| Compound | Symmetry | Method | Result |
|---|---|---|---|
| lacunar spinel AlMo4S8 | F-43m, No. 216 | DFT-r2SCAN | Vzz(Al) 0.23 ×10²¹ V/m²; Al-site field-gradient asymmetry parameter 0.00; Al quadrupolar coupling constant CQ (absolute value) 0.808 MHz; position of the highest-frequency peak in the aluminum NQR spectrum 0.242 MHz; Vzz(Mo) 3.34 ×10²¹ V/m²; Mo-site field-gradient asymmetry parameter 0.00 |
| orthorhombic Sb2Sc3Se | Immm, No. 71 | DFT-r2SCAN | optical absorption per unit volume of a small spherical particle in water between 400 and 700 nm 13 μm²/μm³; optical absorption per unit volume of a small spherical particle in water between 700 and 1350 nm 7.7 μm²/μm³ |
| orthorhombic Ge2RhRuY2 | Pmc21, No. 26 | DFT-r2SCAN | atomic volume 18.7 A^3/atom |
| tetragonal Fr2Te4U | I4/mmm, No. 139 | r2SCAN+rVV10 | formation energy from the elements -0.94 eV/atom |
| monoclinic BaN4ThW | P21/m, No. 11 | DFT-r2SCAN | formation energy from the elements -1.27 eV/atom |
| IrAsSe | Pca21 | DFT-r2SCAN | formation energy from the elements -0.62 eV/atom |
| tetragonal Ga2Ti2V | P4/mbm, No. 127 | DFT-r2SCAN | worst-axis resistivity scaling figure of merit ρ0 × λ 45.4 ×10⁻¹⁶ Ω m² |
| monoclinic B4CaMo3O12 | C2, No. 5 | r2SCAN+U | average Bader charge of Ca 1.67 e; average Bader charge of Mo 2.19 e; average Bader charge of B 2.42 e; average Bader charge of O -1.50 e |